Simulation summary

rev-vdW-DF2 run on the reaction CH3NCH* → CH2NCH* + H* on Hf/N-terminated HfN(100) (remark: not checked against measurements; the program warned about an electronic state) finished: reaction energy E_rxn, non-interacting separate adsorbates = 0.57 eV
ωB97M-V//r²SCAN+rVV10 run on a-SiO2 with a surface OH coverage of 4.1 per nm², reaction O-H* + Ru(chd)(CO)3 → O-Ru(CO)3(chd·H)* (Ru(chd)(CO)3 = tricarbonyl(1,3-cyclohexadiene)ruthenium) at a full inhibitor layer of bis(dimethylamino)dimethylsilane (bound by SiMe2(NMe2)2 + H* → SiC4H12N* + C2H7N; 2.1 per nm²), less one molecule per cell,, in-plane cell area 1.45 nm² (remark: not checked against measurements; one patch of a glass that a learned potential made; the reference layer relaxed to a lower form; the slab has a lower form) finished: E(adsorbed products) − E(separated reactants) = -0.27 eV
optB88-vdW//rev-vdW-DF2 run on Al(CH3)3(ads) on NiAl(110) with Al/Ni termination (remark: the same calculation in rev-vdW-DF2 missed its lab check) finished: adsorption energy E_ads (negative = bound) = -0.93 eV, formation energy (reference species: Al(s), CH4(g), H2(g)) = 0.89 eV
r²SCAN with semicore states run on non-crystalline In–Ga–Zn oxide with [In]:[Ga]:[Zn] = 1:1:2, O atom (bonded to 1 Ga and 3 Zn at 1.87 to 2.09 Å), defect-free, melt-quenched sample 5 (remark: such values missed their lab check; a learned potential made the glass) finished: ¹⁷O quadrupole coupling constant (C_Q) = 2.58 MHz
ωB97M-V//r²SCAN+rVV10 run on H-covered 2×2 In0.5Ga0.5P(001) surface, reaction Mg(C5H5)2(g) + H* → MgC5H5* + C5H6(g) (exchange with a surface group; the molecule's C atom bonds to the surface group's H atom, and the rest of the molecule stays on the surface) at a surface P atom, a single H on every dimer, surface cell of 1.28 nm² (remark: not checked against measurements; one random arrangement of the alloy) finished: ΔE_ads before reaction (negative if bound) = -1.04 eV, reaction energy ΔE, separated reactants → separated products = 0.10 eV, E(adsorbed products) − E(separated reactants), before desorption = -0.31 eV, product desorption energy = 0.41 eV
r²SCAN-D4/SMD//B3LYP-D4 run on aqueous oxidation of the Si-Si bond of Si(OSiH3)(SiH3)2-SiH3 (a cluster model of silicon under its native oxide) by HO2⁻, reactants plus 3 explicit H2O, etchant conc. 1 M, multistep oxidative route (remark: this method missed its lab check; the change with temperature is unreliable; rough, as its top isn't a saddle) finished: log10 k (Eyring, per bond, k in s⁻¹, 80 °C, 1 M etchant) = 8.2
DFT-PBEsol run on lone zinc adatom on Zn(0001) (remark: the same calculation in r2SCAN+rVV10 missed its lab check on metal adatoms) finished: Eb of the adatom relative to the free atom (negative = bound) = -0.457 eV
r²SCAN+rVV10//rev-vdW-DF2 run on Ti(CH3CH(CH3)O)3(CH3C(CH3)O) adsorbed on Si-terminated C49-TiSi2(021) (axes a < c < b) (remark: the same calculation in rev-vdW-DF2 missed its lab check) finished: E_form using solid Ti and CH4, H2O and H2 gases as references = 3.06 eV
TASK on r²SCAN geometries run on R3m-phase InGaZnO4 doped on the Zn site at Zr/(Zr + Zn) = 25 at.% (3.1×10²¹ Zr atoms/cm³), non-SOC calculation, crystal with distinct Ga and Zn layers, ordered array of charge-neutral dopants, undoped lattice constants from r2SCAN (remark: not checked against measurements; the valence band edge is ill-defined) finished: mean energy of the lowest Zr d level in the conduction band (above the valence band edge) = 5.22 eV, bottom of the lowest Zr d level in the conduction band (above the valence band edge) = 5.01 eV, top of the lowest Zr d level in the conduction band (above the valence band edge) = 5.44 eV, filling of the lowest Zr d level in the conduction band = 0.0 %, share on Zr of the lowest Zr d level in the conduction band = 61 %
harmonic transition-state theory on RPBE//rev-vdW-DF2 run on AlH(CH3)Cl* → AlH(CH3)* + Cl* on Al/Co-terminated CoAl(110) finished: log10 of the forward rate constant in s⁻¹ at 200 °C = 11.3, log10 of the forward rate constant in s⁻¹ at 300 °C = 11.5, log10 of the forward rate constant in s⁻¹ at 400 °C = 11.7, log10 of the reverse reaction rate per site in s⁻¹ at unit coverages and 300 °C = 9.6, log10 of the reactive sticking coefficient at 300 °C = 0.0
DFT-r2SCAN run on InGaZnO4 (amorphous, low density, 5.53 g/cm³), In atom (neighbours O at 2.10, 2.13, 2.19, 2.22, 2.26 and 2.27 Å; nearest metal Zn at 3.06 Å; 4.82 Å from the defect) at an O vacancy (charge +1; the missing O was bonded to 3 In and 1 Ga; nearest metals Ga at 1.8 Å, In at 2.3 Å, In at 2.5 Å, In at 2.7 Å and Ga at 3.3 Å) (remark: a learned potential made the glass; this form is never the stable one in HSE06) finished: local s spin magnetization inside the PAW sphere = 0.003 electrons, np↑ − np↓ within the atomic PAW sphere = 0.003 electrons, d-projected spin population within the atomic PAW sphere = 0.001 electrons
r²SCAN+rVV10//rev-vdW-DF2 run on bond scission step c-[C(CCH)CCHCHCHCH]* → c-[C(C)CCHCHCHCH]* + CH* on Mo(110) (remark: not checked against measurements) finished: reaction energy E_rxn, non-interacting separate adsorbates = -0.11 eV
r²SCAN+rVV10 run on bare (100) face of TiN, reaction Mo(PhEt)2 → C16H19Mo* + H* (by C-H scission, on the surface's metal atoms; Mo(PhEt)2 = bis(ethylbenzene)molybdenum) at a full inhibitor layer of bis(dimethylamino)dimethylsilane (bound by SiMe2(NMe2)2 → SiC4H12N* + C2H6N*; 1.1 per nm²), in-plane cell area 1.78 nm² (remark: not checked against measurements; a structure isn't fully relaxed) finished: TS energy relative to separated reactants = 1.05 eV, ΔETS = ETS(with inhibitor) − ETS(without inhibitor), best site on each surface = 1.12 eV, E(adsorbed products) − E(separated reactants) = 0.97 eV
PBE0-D3(BJ)//ωB97X-D3(BJ) run on gas-phase dissociative ionization e⁻ + BMeBr → BMe + Br⁺ + 2 e⁻ (remark: not checked against measurements) finished: thermochemical threshold at 0 K = 15.35 eV
ωB97X-D3(BJ) run on gaseous PS2⁻, singlet, anion of: phosphorus disulfide finished: ω_harm (mode 1 of 3, numbered by increasing wavenumber) = 255 cm^-1, ω_harm (mode 2 of 3, numbered by increasing wavenumber) = 621 cm^-1, ω_harm (mode 3 of 3, numbered by increasing wavenumber) = 687 cm^-1
transition-state theory with Eckart tunneling on PBE0-D3(BJ)//ωB97X-D3(BJ) run on the gas-phase oxidative addition Mo(CH2CHCH2)Cp(CO) + CH3OH → MoH(CH2CHCH2)(CH3O)Cp(CO) (remark: the same calculation in ωB97M-V missed its lab check on rates; part of the path wasn't followed, so the barrier may be higher; may be far slower at low pressure) finished: base-10 logarithm of the limiting high-pressure rate constant k∞ in cm³ molecule⁻¹ s⁻¹ at 100 °C = -16.3, base-10 logarithm of the limiting high-pressure rate constant k∞ in cm³ molecule⁻¹ s⁻¹ at 200 °C = -16.1, base-10 logarithm of the limiting high-pressure rate constant k∞ in cm³ molecule⁻¹ s⁻¹ at 300 °C = -15.9, base-10 logarithm of the limiting high-pressure rate constant k∞ in cm³ molecule⁻¹ s⁻¹ at 400 °C = -15.7
HSE06 on r²SCAN+rVV10 geometries run on vacancy-compensated Lu-doped HfO2 in the antipolar Pbca structure, 12.5% Lu on cation sites, 3.12% V_O on O sites, unstressed, disorder represented by a single Hf28Lu4O62 quasirandom cell (remark: not checked against measurements) finished: theoretical energy band gap (counting any defect levels) = 5.45 eV
DFT-r2SCAN run on WC (P-6m2), free-standing 1.19 nm diameter [10-10] nanowire, 54 atoms per repeat, as W27C27, 300 K, current along the wire, by projection on atomic spheres (remark: magnetic here, unlike the bulk, perhaps spuriously; the k-mesh may miscount a channel) finished: fraction of the ballistic conductance carried by undercoordinated atoms = 69.0 %
r²SCAN-D4//ωB97X-D3(BJ) run on dissociation of an isolated BH3(PH3) molecule into BH2(PH3) and H⁻ upon capture of a free electron (remark: not checked against measurements) finished: thermochemical threshold at 0 K = 3.02 eV
DFT-r2SCAN run on Ti adatom on the Al termination of DO22 Al3Ti(001), without reconstruction, thermodynamically most stable termination (remark: not checked against measurements; its lowest form is Ti on Al's site plus Al adatom; uses lower magnetic states in which it wasn't relaxed) finished: HTST prefactor = 13 THz, absolute value of the transition-state imaginary frequency = 3.2 THz
DFT (LDA) run on Ruddlesden-Popper-type Ca2TiO4, (001)-oriented film under +2% biaxial strain, space group P42/ncm, axes of the ideal Ruddlesden-Popper cell with a ≤ b (remark: not checked against measurements) finished: a = 3.848 Å, b = 3.848 Å, unit cell parameter c = 11.322 Å, cell volume per formula unit = 83.83 Å^3, mean bridging-anion bond angle between neighbouring octahedra = 169.2 °
ωB97M-V//r²SCAN+rVV10 run on a-Al2O3 with a surface OH coverage of 7.2 per nm², reaction Mo(CO)6 → Mo(CO)5* + CO at a full inhibitor layer of bis(dimethylamino)dimethylsilane (bound by SiMe2(NMe2)2 + H* → SiC4H12N* + C2H7N; 1.8 per nm²), less one molecule per cell,, in-plane cell area 1.11 nm² (remark: not checked against measurements; an unconfirmed saddle; one patch of a glass that a learned potential made; the slab has a lower form) finished: TS energy relative to separated reactants = 0.31 eV, ΔE‡ (from the adsorbed state) = 1.15 eV
DFT-r2SCAN run on tungsten at the [1-10] tilt Σ11 (113) symmetric coincidence-site-lattice grain boundary in FCC Cu, solute on the roomiest Cu site, 0.85 nm² of boundary per solute atom (remark: this method missed its lab check) finished: segregation energy ΔE_seg from a bulk Cu substitutional site (negative if bound) = -0.19 eV
r²SCAN+rVV10 run on alpha-germanium telluride (R3m), As interstitial defect (As_i) finished: shortest As–Te separation, defect charge +1 = 2.48 Å, shortest As–Te separation, defect charge 0 = 2.48 Å, shortest As–Te separation, defect charge -1 = 2.48 Å